When ScTeI (Pmmn) (orbitals: I Sc Te) is calculated with r2SCAN+D4, the share of Te p at the bottom of a free layer's empty states is 7 %.

We ran r2SCAN+rVV10 on AlTeBr (Pca2<sub>1</sub>) (orbitals: Al Br Te) and found that its share of Te p at the bottom of a free layer's empty states is 20 %.